Calculated properties

compound & symmetry & system & measured & theory & remark & result \\
\hline
TaSbO5 & Pmc21 & - & - & PET-OMat-S (machine-learned potential) & - & lowest optical phonon at the zone centre (negative if imaginary) 22.60 cm⁻¹ \\
w-boron nitride & - & -1.2% biaxial strain in the (0001) plane & - & PET-OMAD-S (machine-learned potential) & - & lowest optical phonon at the zone centre (negative if imaginary) 447.2 cm⁻¹ \\
IrCu2Al6 & P2/m & - & - & PET-OMAD-S (machine-learned potential) & - & lowest optical phonon at the zone centre (negative if imaginary) 75.51 cm⁻¹ \\
HfTiSi3Ge & Cm & - & - & PET-OMat-S (machine-learned potential) & - & lowest optical phonon at the zone centre (negative if imaginary) 100.7 cm⁻¹ \\
orthorhombic CoRu₂Si₆ & Immm & - & - & MACE-MPA-0 (machine-learned potential) & - & lowest optical phonon at the zone centre (negative if imaginary) 129.1 cm⁻¹ \\
rhombohedral ordered GeS₁.₇₅Se₀.₂₅ & R3m & - & - & MACE-MPA-0 (machine-learned potential) & - & lowest optical phonon at the zone centre (negative if imaginary) 82.32 cm⁻¹ \\
copper(I) bromide & - & two-dimensional (2D) nanosheet, on the lattice of CuI & - & PET-OMat-S (machine-learned potential) & - & lowest optical phonon at the zone centre (negative if imaginary) -34.37 cm⁻¹ \\
β-gallium nitride & - & +1.5% biaxial strain in the (001) plane, other dimensions held & unstrained GaN (zinc blende, F-43m): electronic permittivity = 5.35 (single crystal, 300 K); unstrained GaN (zincblende, F-43m): refractive index = 2.5 (at 413 nm) & DFT (PBE) & - & lowest optical phonon at the zone centre (negative if imaginary) 491.8 cm⁻¹; mean electronic relative permittivity 6.385; long-wavelength refractive index (mean over directions) 2.527 \\
CrSi2 & Fm-3m & - & - & PET-OMat-S (machine-learned potential) & - & lowest optical phonon at the zone centre (negative if imaginary) 252.3 cm⁻¹ \\
orthorhombic Zr₃Si₅Ge₈ & Pmm2 & - & - & PET-MAD-S 1.6 (machine-learned potential) & - & lowest optical phonon at the zone centre (negative if imaginary) -64.50 cm⁻¹ \\
monoclinic Si₄GeCSn₂ & Pm & - & - & PET-OMat-S (machine-learned potential) & - & lowest optical phonon at the zone centre (negative if imaginary) 54.92 cm⁻¹ \\
Na2TeO & P31m & - & - & SevenNet-0 (machine-learned potential) & doubtful: it relaxed to a cell whose proportions differ from the given one's by over 8% & lowest optical phonon at the zone centre (negative if imaginary) -33.57 cm⁻¹ \\
hexagonal ordered W₀.₅Mo₀.₅STe & P-6m2 & - & - & DFT-LDA & - & lowest optical phonon at the zone centre (negative if imaginary) 27.50 cm⁻¹ \\
BaFCl & F-43m & on the lattice of SrFCl & - & PET-OMAD-S (machine-learned potential) & - & lowest optical phonon at the zone centre (negative if imaginary) 156.8 cm⁻¹ \\
SnGe3 & P63mc & +1% biaxial strain in the (0001) plane & - & GFN1-xTB (tight binding) & - & lowest optical phonon at the zone centre (negative if imaginary) 31.76 cm⁻¹ \\
Li2MnN2 & P-3m1 & +0.75% uniaxial strain along [1-100] & - & r2SCAN meta-GGA & - & lowest optical phonon at the zone centre (negative if imaginary) 319.9 cm⁻¹ \\
chalcopyrite copper gallium diselenide & - & +1.6% biaxial strain in the (001) plane & - & DFT-LDA & - & lowest optical phonon at the zone centre (negative if imaginary) 67.78 cm⁻¹ \\
rhombohedral ordered Cd₀.₅Zn₀.₅SiO₃ & R3 & - & - & MACE-MPA-0 (machine-learned potential) & - & lowest optical phonon at the zone centre (negative if imaginary) 82.91 cm⁻¹ \\
cubic PtPdSi & F-43m & - & - & DFT-LDA & - & lowest optical phonon at the zone centre (negative if imaginary) 187.1 cm⁻¹ \\
trigonal Ge₂Ga₂O₅ & P-3m1 & - & - & rVV10 & - & lowest optical phonon at the zone centre (negative if imaginary) -158.9 cm⁻¹ \\
rhombohedral CdCrTe₂ & R3m & - & - & PET-OMat-S (machine-learned potential) & - & lowest optical phonon at the zone centre (negative if imaginary) 31.36 cm⁻¹ \\
tetragonal PbAl₂SnO₆ & I-42m & - & - & SevenNet-l3i5 (machine-learned potential) & - & lowest optical phonon at the zone centre (negative if imaginary) -207.8 cm⁻¹ \\
tetragonal PtFeCo₃Ni₃ & P4mm & - & - & MACE-MPA-0 (machine-learned potential) & - & lowest optical phonon at the zone centre (negative if imaginary) 113.4 cm⁻¹ \\
CaZrO3 & R-3 & - & - & MACE-MPA-0+D3(BJ) (machine-learned potential) & - & lowest optical phonon at the zone centre (negative if imaginary) 155.0 cm⁻¹ \\
triclinic ordered Hf₀.₇₅Zr₀.₂₅O₂ & P1 & - & - & DFT (PBE) & - & lowest optical phonon at the zone centre (negative if imaginary) 114.6 cm⁻¹ \\
hcp palladium & - & - & - & DFT (PBEsol) & - & lowest optical phonon at the zone centre (negative if imaginary) 71.73 cm⁻¹ \\
monoclinic ordered Ge₀.₁₂₅Si₀.₈₇₅ & Cm & at 2 GPa & - & r2SCAN meta-GGA & - & lowest optical phonon at the zone centre (negative if imaginary) 99.34 cm⁻¹ \\
ordered Sb₂Se₀.₅Te₂.₅ & - & two-dimensional (2D) nanosheet, +1% biaxial strain in its plane & - & PET-MAD-S 1.6 (machine-learned potential) & - & lowest optical phonon at the zone centre (negative if imaginary) 34.25 cm⁻¹ \\
rhombohedral MgCuO₂ & R-3m & - & - & DFT (PBEsol) & - & lowest optical phonon at the zone centre (negative if imaginary) 142.1 cm⁻¹ \\
rhombohedral indium monosulfide & R3m & - & - & r²SCAN+rVV10 & - & lowest optical phonon at the zone centre (negative if imaginary) 47.56 cm⁻¹ \\
monoclinic PdCo₃Ge₂Si₂ & Pm & - & - & MACE-MPA-0 (machine-learned potential) & - & lowest optical phonon at the zone centre (negative if imaginary) 115.0 cm⁻¹ \\
hcp La & P63/mmc & -0.8% biaxial strain in the (0001) plane & - & r2SCAN meta-GGA & - & lowest optical phonon at the zone centre (negative if imaginary) 32.14 cm⁻¹ \\